First-principles data

Task: estimate the RPBE on r2SCAN geometries result for one impact of a neutral 25 eV Ar atom on fluorinated monoclinic HfO2(-111), with 18.3 F per nm², after adding 3.1 HF per nm² (straight down the normal, aimed 1.60 Å off the F atom sitting 2.5 Å below the top and 0.76 Å off the F atom sitting 3.6 Å below the top, slab at 0 K, at the point of strongest force on the projectile) (remark: not checked against measurements; one trajectory, not a mean).
Answer: E_pot − E_pot(slab at rest, projectile at ∞) 9.93 eV

Q: What does RPBE on r2SCAN geometries give for one impact of a neutral 25 eV Xe atom on Cl-modified Si(100) (10.2 Cl nm⁻² added to the bare p(2×2) buckled-dimer reconstruction) (polar angle 0°, aim 0.1 Å from highest Si, trajectory clearing Cl at 1.0 Å above the top by 1.85 Å and Si at the top by 0.10 Å, T_slab = 0 K, at F_max on the projectile) (remark: not checked against measurements; one trajectory, not a mean)?
A: The E_pot − E_pot(slab at rest, projectile at ∞) is 10.23 eV.